First-principles data

LiBaAgSe2 (P3m1)
functional: G0W0@r²SCAN (with r²SCAN's spin-orbit coupling added)
theoretical least direct gap by G0W0 with spin-orbit coupling: 2.43 eV
theoretical excess of the least direct gap over the band gap by G0W0 with spin-orbit coupling: 0.00 eV

BaIn4I6 (I4/mmm)
functional: G0W0@r²SCAN (with r²SCAN's spin-orbit coupling added)
theoretical least direct gap by G0W0 with spin-orbit coupling: 3.04 eV
theoretical excess of the least direct gap over the band gap by G0W0 with spin-orbit coupling: 0.28 eV

HgNbO3 (P-3)
functional: G0W0@r²SCAN (with r²SCAN's spin-orbit coupling added)
theoretical least direct gap by G0W0 with spin-orbit coupling: 4.17 eV
theoretical excess of the least direct gap over the band gap by G0W0 with spin-orbit coupling: 0.42 eV

B2O3 (Fdd2)
functional: G0W0@r²SCAN (without spin-orbit coupling, for such light atoms)
theoretical least direct gap by G0W0 with spin-orbit coupling: 9.76 eV
theoretical excess of the least direct gap over the band gap by G0W0 with spin-orbit coupling: 0.19 eV

CsZn2AsH2 (P-3m1)
functional: G0W0@r²SCAN (with r²SCAN's spin-orbit coupling added)
theoretical least direct gap by G0W0 with spin-orbit coupling: 2.00 eV
theoretical excess of the least direct gap over the band gap by G0W0 with spin-orbit coupling: 0.23 eV

ScI3 (P63/mmc)
functional: G0W0@r²SCAN (with r²SCAN's spin-orbit coupling added)
theoretical least direct gap by G0W0 with spin-orbit coupling: 3.39 eV
theoretical excess of the least direct gap over the band gap by G0W0 with spin-orbit coupling: 0.00 eV

BiPO4 (I41/a)
functional: G0W0@r²SCAN (with r²SCAN's spin-orbit coupling added)
theoretical least direct gap by G0W0 with spin-orbit coupling: 4.86 eV
theoretical excess of the least direct gap over the band gap by G0W0 with spin-orbit coupling: 0.02 eV

Ba2Bi2O2S3 (C2/m)
functional: G0W0@r²SCAN (with r²SCAN's spin-orbit coupling added)
theoretical least direct gap by G0W0 with spin-orbit coupling: 2.26 eV
theoretical excess of the least direct gap over the band gap by G0W0 with spin-orbit coupling: 0.07 eV

PbO (P4/nmm)
functional: G0W0@r²SCAN (with r²SCAN's spin-orbit coupling added)
theoretical least direct gap by G0W0 with spin-orbit coupling: 3.20 eV
theoretical excess of the least direct gap over the band gap by G0W0 with spin-orbit coupling: 0.89 eV

orthorhombic Pb2Sb2O7 (Ima2)
functional: G0W0@r²SCAN (with r²SCAN's spin-orbit coupling added)
theoretical least direct gap by G0W0 with spin-orbit coupling: 3.78 eV
theoretical excess of the least direct gap over the band gap by G0W0 with spin-orbit coupling: 0.16 eV

Li3YBi2Se2S4 (C2/m)
functional: G0W0@r²SCAN (with r²SCAN's spin-orbit coupling added)
theoretical least direct gap by G0W0 with spin-orbit coupling: 2.25 eV
theoretical excess of the least direct gap over the band gap by G0W0 with spin-orbit coupling: 0.20 eV

BaHgOTe (Cmc21)
functional: G0W0@r²SCAN (with r²SCAN's spin-orbit coupling added)
theoretical least direct gap by G0W0 with spin-orbit coupling: 1.62 eV
theoretical excess of the least direct gap over the band gap by G0W0 with spin-orbit coupling: 0.00 eV

Cd2At2IO9(IO3) (P21)
functional: G0W0@r²SCAN (with r²SCAN's spin-orbit coupling added)
theoretical least direct gap by G0W0 with spin-orbit coupling: 4.09 eV
theoretical excess of the least direct gap over the band gap by G0W0 with spin-orbit coupling: 0.06 eV

PbBOF3 (P21)
functional: G0W0@r²SCAN (with r²SCAN's spin-orbit coupling added)
theoretical least direct gap by G0W0 with spin-orbit coupling: 7.22 eV
theoretical excess of the least direct gap over the band gap by G0W0 with spin-orbit coupling: 0.46 eV

NaBiW2O8 (I-4)
functional: G0W0@r²SCAN (with r²SCAN's spin-orbit coupling added)
theoretical least direct gap by G0W0 with spin-orbit coupling: 4.60 eV
theoretical excess of the least direct gap over the band gap by G0W0 with spin-orbit coupling: 0.40 eV

BiF5 (I4/m)
functional: G0W0@r²SCAN (with r²SCAN's spin-orbit coupling added)
theoretical least direct gap by G0W0 with spin-orbit coupling: 6.11 eV
theoretical excess of the least direct gap over the band gap by G0W0 with spin-orbit coupling: 0.20 eV

Na2MgSnTe4 (I-42m)
functional: G0W0@r²SCAN (with r²SCAN's spin-orbit coupling added)
theoretical least direct gap by G0W0 with spin-orbit coupling: 2.02 eV
theoretical excess of the least direct gap over the band gap by G0W0 with spin-orbit coupling: 0.00 eV

KHBr2 (P4/mbm)
functional: G0W0@r²SCAN (with r²SCAN's spin-orbit coupling added)
theoretical least direct gap by G0W0 with spin-orbit coupling: 7.04 eV
theoretical excess of the least direct gap over the band gap by G0W0 with spin-orbit coupling: 0.01 eV

Tl4SiO4 (I41/a)
functional: G0W0@r²SCAN (with r²SCAN's spin-orbit coupling added)
theoretical least direct gap by G0W0 with spin-orbit coupling: 3.82 eV
theoretical excess of the least direct gap over the band gap by G0W0 with spin-orbit coupling: 0.07 eV

RbNaO (P4/nmm)
functional: G0W0@r²SCAN (with r²SCAN's spin-orbit coupling added)
theoretical least direct gap by G0W0 with spin-orbit coupling: 4.83 eV
theoretical excess of the least direct gap over the band gap by G0W0 with spin-orbit coupling: 0.14 eV

CsAuO (I4/mmm)
functional: G0W0@r²SCAN (with r²SCAN's spin-orbit coupling added)
theoretical least direct gap by G0W0 with spin-orbit coupling: 2.84 eV
theoretical excess of the least direct gap over the band gap by G0W0 with spin-orbit coupling: 0.01 eV

ε-VO(PO4) (Cc)
functional: G0W0@r²SCAN
theoretical least direct gap by G0W0 with spin-orbit coupling: 3.76 eV
theoretical excess of the least direct gap over the band gap by G0W0 with spin-orbit coupling: 0.03 eV

ZnBe2I4Br2 (P42/m)
functional: G0W0@r²SCAN (with r²SCAN's spin-orbit coupling added)
theoretical least direct gap by G0W0 with spin-orbit coupling: 5.42 eV
theoretical excess of the least direct gap over the band gap by G0W0 with spin-orbit coupling: 0.00 eV

KOH (Cmc21)
functional: G0W0@r²SCAN
theoretical least direct gap by G0W0 with spin-orbit coupling: 7.30 eV
theoretical excess of the least direct gap over the band gap by G0W0 with spin-orbit coupling: 0.03 eV